At the r2SCAN+rVV10, averaged at 300 K level, monoclinic Zr2N2ICl in C2/m shows a direction-averaged hole mass of 1.12 mₑ.